At the HISS level, the (010) face of Ga2SSeTe (Cm) (thickness t = 9.7 Å) shows a calculated band gap of 2.81 eV.

According to GGA-PBEsol, Re_{Hf} in HfO4Si (I41/amd) (1 of 8 replaced) (remark: doubtful) has a largest spin moment on one atom of 0.562 μB.

According to GGA-PBEsol, a neutral Ga vacancy (site 4 of 5) in Ga5Al2Sb7 (R3m) (42-atom cell) (remark: doubtful: it relaxed to a cell whose proportions differ from the given one's by over 8%) has a calculated gap between filled and empty levels of 0.000 eV.

According to HSE, Cl substituting for O (5-fold site) in NaLiCO3 (P-62m) (1 in 18) has a calculated widest gap near the Fermi level of 3.254 eV, a calculated gap between filled and empty levels of 3.254 eV, a net spin moment of the cell of 1 μB and a largest spin moment on one atom of 0.193 μB.

According to HSE, Au4I8InK2Tl (P222) has a density of 5.498 g/cm³, a mean distance to the nearest neighbour of 2.828 Å, a lattice constant a of 8.546 Å, a lattice constant b of 8.652 Å, a lattice constant c of 8.988 Å and a mean distance from Tl to its 14 nearest neighbours of 4.134 Å.

According to OFR2, V_{Se}^0 (next to 2 Ta and 1 W) in tantalum tungsten selenide TaWSe4 (Pmma) (24-atom simulation cell) (remark: doubtful: the average over energy may be far from the value at the Fermi level itself, and can even change the other way) has a density of states within about 0.4 eV of the Fermi level of 0.342 states/eV per atom.

At the vdW-DF2 level, O_{N} (next to 2 Nb and 4 Ti) in C2N3Nb2Ti3 (I4/mmm) (1 of 15 replaced) shows a density of states within about 0.4 eV of the Fermi level of 0.411 states/eV per atom.

According to PET-OMAD-S (machine-learned potential), Zr_{Hf}^0 in scandium hafnium zirconium nitride Sc4Hf3ZrN8 (R-3m) (vs. pure elements, 32 atoms/cell) has a defect formation energy of 0.09 eV.